DFT results

formula	case	functional	remark	isotropic ⁶⁹Ga hyperfine coupling a [MHz]	axial ⁶⁹Ga hyperfine coupling b (A∥ = a + 2b) [MHz]
wurtzite gallium nitride	F-F pair (F_i–F_i), charge -1, spin 1/2, about Cs symmetry, nucleus: Ga with 4 N at 1.92 to 1.95 Å, 4.02 Å from the atom with the most spin, mean of 2 alike	r2SCAN on HSE06 geometries	the isotropic part lacks core polarization; in a test radical the isotropic part was over 25% off the all-electron value	-4.20	1.09
beta-gallium oxide	N-for-O substitution (N_O), charge +2, spin 1/2, on the O site with 3 Ga at a mean 1.91 Å, about C1 symmetry, nucleus: Ga with 4 O at 1.79 to 1.96 Å, 2.8 Å from the atom with the most spin	HSE	the isotropic part lacks core polarization	-14.1	1.01